wurtzite ZnO with Mg on 50% of the cation sites, with the dopants filling adjacent basal planes in turn, stress-free, Zn24Mg24O48 cell, uniform polarization reversal through the layered hexagonal structure by PBEsol → spontaneous polarization (half the charge switched along c) 79.6 μC/cm²
α-quartz silicon dioxide, nearest-neighbor V_Si–H_i pair, charge 0, spin 1/2, about C1 symmetry, nucleus: Si with 4 O at 1.60 to 1.61 Å, 4.09 Å from the atom with the most spin by HSE06 (remark: the isotropic part lacks core polarization) → principal ²⁹Si hyperfine value (smallest in size) -0.10 MHz, principal ²⁹Si hyperfine value (middle in size) -0.12 MHz, principal ²⁹Si hyperfine value (largest in size) -0.83 MHz
bare Ta(110), ordered monolayer of the carboxylic acid C9H18O2 (R-COOH → RCOO* + ½ H2, R = octyl), 5.21 molecules per nm², 2 per cell by rev-vdW-DF2 (remark: this kind of calculation missed its lab check; a carboxylate has bent over, and binds through its carbon too) → monolayer thickness (from the uncoated surface's top atom to the molecules', not counting H) 11.0 Å
antipolar Pbca polymorph of ZrO2 co-substituted with aluminum (6.25% of metal sites) and germanium (3.12% of metal sites) and compensated by oxygen vacancies (1.56% of oxygen sites), cell and ions relaxed to zero stress, single Zr29Al2GeO63 SQS cell by r2SCAN+rVV10 (remark: not checked against measurements; the polar phase is strongly distorted) → energy relative to the polar Pca21 phase 20.9 meV per formula unit
CH3NH* → CH2NH* + H* on Al/Ir-terminated IrAl(110) by harmonic transition-state theory on RPBE//rev-vdW-DF2 → log10 of the forward rate constant in s⁻¹ (200 °C) 5.4, log10 of the forward rate constant in s⁻¹ (300 °C) 6.6, log10 of the forward rate constant in s⁻¹ (400 °C) 7.5, log10 of the backward rate constant in s⁻¹ (300 °C, per site at unit coverages) 4.9
a-InGaZnO4 model prepared by cooling at 3 K/ps, Ga atom (bonded to 4 O; 3.33 Å from the defect) at an O vacancy (charge 0; the missing O was bonded to 3 In and 1 Zn; nearest metals Zn at 1.7 Å, In at 1.8 Å, In at 2.6 Å, In at 3.1 Å and In at 3.3 Å) by LAK on r2SCAN geometries (remark: such values missed their lab check; a learned potential made the glass) → quadrupole coupling C_Q of ⁷¹Ga 8.7 MHz
TiSi (space group Pnma), 0.2 at.% excess Ti by PBEsol + dilute-defect thermodynamics (remark: the same calculation in r2SCAN missed its lab check on diffusion in compounds; a lower path may exist) → effective activation energy at 300 °C of diffusion by the Si antisite-vacancy pair, formation plus migration (along a) 13.82 eV, effective activation energy at 300 °C of diffusion by the Ti antisite-vacancy pair, formation plus migration (along a) 2.93 eV
Pt(111) + 0.9 Cl nm⁻² (terrace), etch step *PtCl3 + *Cl → PtCl4(g) (the Pt is an adatom, and takes Cl from the terrace), surface area of 1.07 nm² per cell by r2SCAN+rVV10 (remark: not checked against measurements; its electronic state is in doubt; the open-shell product is less sure) → overall barrier (largest rise from any state to a later one, desorption included) 4.96 eV
gaseous Mg(SH)⁻, singlet, anion of: (sulfanyl)magnesium by ωB97X-D3(BJ) → Hirshfeld charge on the Mg atom -0.44 e, Hirshfeld charge on the sulfanyl ligand -0.56 e
gas-phase dissociation Ta(O)Me3⁻ → TaMe3 + O⁻ by ωB97M-V//ωB97X-D3(BJ) (remark: not checked against measurements; a ground state's spin is unsure; spin-contaminated) → dissociation energy at 0 K 7.31 eV
Co substituting for Cu at the (211) twin boundary in θ-CuAl2, GB solute coverage = 1.36 atoms nm⁻² by r2SCAN (remark: not checked against measurements; may include another fault beside the boundary) → segregation energy from the same sort of site in bulk CuAl2 (negative if bound) (most stable site) -0.32 eV
Mo/Mo via interface, bcc (110) on both sides, with 3.6 C atoms/nm² at the interface, stack given from the bottom upwards, close-packed rows aligned by r2SCAN (remark: an idealized interface) → net Bader charge per area of the C -5.5 e/nm²
orthorhombic (Pca2_1) Hf0.5Zr0.5O2(001) ferroelectric capacitor with Rh(111) electrodes at zero bias, 8 cation planes thick, ordered alloy, fcc Rh strained to fit the film, abrupt single-domain model, polarization counted from cubic fluorite, at the interface that the polarization points toward by r2SCAN+rVV10 (remark: not checked against measurements; the electrode is strained by up to 5.4%) → areal density of contacts from the film's O to the electrode's Rh 7.6 per nm², shortest length of contacts from the film's O to the electrode's Rh 2.14 Å, mean length of contacts from the film's O to the electrode's Rh 2.17 Å, areal density of contacts from the film's Zr to the electrode's Rh 18.9 per nm², shortest length of contacts from the film's Zr to the electrode's Rh 2.62 Å, mean length of contacts from the film's Zr to the electrode's Rh 3.26 Å
gas-phase ion-pair formation e⁻ + Si(OEt)3 → Si(OEt)2⁻ + OEt⁺ (rearranged) + e⁻ by ωB97M-V//ωB97X-D3(BJ) (remark: not checked against measurements) → thermochemical threshold energy at 0 K 9.18 eV
PZT 50/50 (Pb2ZrTiO6) (space group R3m), Cu_Pb, Wyckoff 3a site, 9-fold coordinated by O, mean neighbour distance 2.77 Å by HSE06 (remark: this charge state isn't settled) → distance from the Cu atom to its nearest neighbour, O (charge +1) 1.82 Å, displacement of the Cu atom from the lattice site (charge +1) 1.51 Å, distance from the Cu atom to its nearest neighbour, O (charge 0) 1.95 Å, displacement of the Cu atom from the lattice site (charge 0) 1.40 Å, distance from the Cu atom to its nearest neighbour, O (charge -1) 1.99 Å, displacement of the Cu atom from the lattice site (charge -1) 1.24 Å
Pt(MeCp)Me3 adsorbed on bare TiN(100), molecularly adsorbed at 0.86 per nm² by r2SCAN+rVV10 (remark: partly dissociated, with a bond stretched by over 18%) → deformation energy of the surface 1.11 eV, deformation energy of the adsorbate 4.59 eV, interaction energy of the deformed adsorbate and surface -7.89 eV, nonlocal dispersion term of the adsorption energy -0.98 eV
aqueous [MoO4]²⁻, tetrahedral, singlet by ωB97M-V/SMD//B3LYP-D4 with 12 explicit outer waters → mean total intrinsic atomic orbital charge on the outer waters -0.57 e
(111) surface of rhodium with one adatom, reaction Rh* + 2 HCl(g) + 3 CO(g) → RhCl2(CO)3(g) + H2(g) at the added Rh atom (originally bonded to 3 Rh), surface area of 1.55 nm² per cell by rev-vdW-DF2//r2SCAN+rVV10 (remark: not checked against measurements; its electronic state is in doubt; r2SCAN+rVV10's magnetism here may be an artefact) → overall reaction energy per atom removed -2.63 eV
bare rutile SnO2(110), ordered monolayer of the phosphonic acid C18H39O3P (R-PO(OH)2 → RPO3H* + H*, R = octadecyl, H* on a surface anion), 4.66 molecules per nm², 2 per cell by optB88-vdW on rev-vdW-DF2 geometries (remark: this kind of calculation missed its lab check; sensitive to the slab's thickness; such changes were mostly too negative; not every molecule is bonded to the surface; protons moved, so the layer isn't quite the equation's product) → change in work function on coating (the step in the vacuum level, with no band bending) -2.10 eV
amorphous organosilicate dielectric (SiCOH) averaging 0.67 methyl groups per silicon atom (simulated as Si27C18O45H54), one H2 molecule, diffusion bottleneck in a single cell, its center 1.58 Å from the closest atom of the guest-free glass, closest contact d(H···H) = 2.11 Å by rev-vdW-DF2 on r2SCAN+rVV10 geometries (remark: not checked against measurements; the glass is a bond-switching model) → barrier to permeation (highest point of the easiest path through the glass, relative to the free gas) 0.08 eV, barrier to diffusion (highest point of the easiest path through the glass, relative to the lowest site) 0.20 eV
Si(NH2)3-NHCH3(aq), before the bond indicated by the dash is attacked by ωB97M-V/SMD//B3LYP-D4 → Si-N Wiberg bond order (bond to the leaving group) 0.78, intrinsic atomic orbital charge on the central Si 1.72 e, intrinsic atomic orbital charge on the leaving N -0.88 e, HOMO energy -8.701 eV, LUMO energy (may be a diffuse state) 0.886 eV
gas-phase reaction BiPh3 + H2O → BiPh2(OH) + C6H6 by ωB97M(2)//PBE0-D3(BJ) (remark: not checked against measurements) → reaction enthalpy at 298 K -19.7 kJ/mol
LuIr3B2 (space group P6/mmm), cell and coordinates from the r²SCAN meta-GGA by PBEsol + Boltzmann transport with a constant mean free path (remark: the same calculation in r2SCAN missed its lab check; the mean Hall coefficient's sign depends on the scattering that is assumed; so anisotropic that a polycrystal's value can lie far from the mean) → apparent carrier density from the size of the mean Hall coefficient at 295 K 3.84 ×10²² cm⁻³, Hall mobility at 295 K per nm of mean free path 1.07 cm²/(V s)
bare GaAs(001)-c(4×4) (β structure), reaction Zn(CH3)2(g) → ZnCH3* + CH3* (dissociative adsorption) at the two atoms of one dimer (bare As and bare As), central dimer of the block, 1.28 nm² surface cell by rev-vdW-DF2//r2SCAN+rVV10 (remark: not checked against measurements; other bonds change too) → reaction energy (from the separated reactants to the product) -0.81 eV
a-Al2O3 slab with 7.2 surface OH per nm², bis(tert-butylimido)bis(dimethylamido)molybdenum adsorbed on a full inhibitor layer of acetylacetone (enol) (bound by Hacac + OH* → C5H7O2* + H2O; 3.6 per nm²), 1.11 nm² surface unit cell, gas-phase pressure of 10 Pa by transition-state theory on HSE06-D3(BJ)//r2SCAN+rVV10 (remark: not checked against measurements; crowded by its periodic images; one patch of a glass that a learned potential made; the slab has a lower form; with estimated vibrations) → log10 of the equilibrium fractional coverage by the intact molecule, ignoring reactions (250 °C) -8.6
m-HfO2(010) with TiN(001) top and bottom electrodes and 3.7 additional O atoms per nm², N atom (bonded to 5 Ti at 1.98 to 2.35 Å; 2.5 Å from the defect's centre; in the electrode's outer plane) at interstitial N (1.7 Å into the monoclinic HfO2(010) from the electrode's outer plane) in a stack by PBEsol ΔSCF on r2SCAN geometries (remark: atoms' shifts narrowly missed their lab check; one small model of the interface; includes a wider rearrangement of the stack) → core-level N 1s binding energy (from the Fermi level, calibrated to one measured line) 396.61 eV, core-level N 1s binding-energy shift (relative to the mean line inside the electrode without the defect) -0.76 eV, initial-state part of the N 1s shift (relative to the mean line inside the electrode without the defect) -0.69 eV, final-state (screening) part of the N 1s shift (relative to the mean line inside the electrode without the defect) -0.07 eV
In2O3 (amorphous), O atom (bonded to 3 In; 3.09 Å from the defect) at an O vacancy holding one H (charge +1; as H on metal; the missing O was bonded to 4 In; nearest metals In at 2.0 Å, In at 2.5 Å, In at 2.6 Å, In at 3.0 Å and In at 3.7 Å) by HSE06 on r2SCAN geometries (remark: such values missed their lab check; a learned potential made the glass) → quadrupole coupling C_Q of ¹⁷O 4.97 MHz
silicon at the Σ3 (112)[1-10] symmetric tilt grain boundary in fcc iridium, most stable site, solute coverage of 1 atom per 0.72 nm² by r2SCAN → shortest Si-Ir distance from the solute 2.54 Å, Bader charge of the Si solute 1.06 e, Voronoi volume of the Si solute 13.8 Å³
H_i close to the Si(001)–HfO2 boundary, 0.9 Å into the Si from interface 1, the upper (001) face of Si against HfO2, bonded to 1 O at charge +1, bonded to 1 Si at charge -1 by HSE06 (remark: one site in one model; one charge is only metastable; its depth differs with its charge; this method missed its lab check; includes rebonding) → vertical level above valence band of Si (charge 0 to +1) 0.70 eV, relaxation energy after the vertical transition (charge 0 to +1) 0.92 eV, mass-weighted displacement ΔQ between the charge states (+1/0) 9.2 amu^½ Å
tantalum mononitride (TaN) (space group P-6m2), O_i, lowest-energy site, O coordinated by 3 Ta and 6 N, relative to gas-phase O2 by RPBE on rescaled r2SCAN geometries (remark: not checked against measurements) → solution energy (without zero-point energy) 0.59 eV, solution energy (with zero-point energy from r2SCAN) 0.68 eV
amorphous In-Ga-Zn oxide (In:Ga:Zn = 1:3:6), O atom (neighbours Ga at 1.83 Å (which has 3 O), Zn at 1.97 Å (4 O), Zn at 2.01 Å (4 O), Zn at 2.22 Å (4 O); 3.1 Å from the defect) at an O vacancy (charge +1; the missing O was bonded to 1 Ga and 3 Zn; nearest metals Zn at 1.8 Å, Ga at 1.8 Å, Zn at 2.4 Å, Zn at 2.7 Å and Zn at 3.3 Å) by LAK on r2SCAN geometries (remark: a learned potential made the glass; this form is never the stable one in HSE06) → net s spin on the atom (in its PAW sphere) 0.004 electrons, net p spin on the atom (in its PAW sphere) 0.065 electrons
O vacancy in Mo(110)/m-HfO2(010)/Mo(110) with Δn_O = +5.6 nm⁻², mixed Hf/Mo site (2 Hf, 2 Mo), 1.7 Å from the electrode's outermost plane at interface 2, 9.4×10¹³ cm⁻² by PBEsol (remark: one site in one model; not checked against measurements) → formation energy at the electrode's Fermi level (against O2 molecules) 4.35 eV, scavenging energy to move this site's O into the electrode (negative if favourable) (between the electrode's inner atoms) 3.38 eV, energy to move this site's O to the nearer interface (negative if favourable) 0.42 eV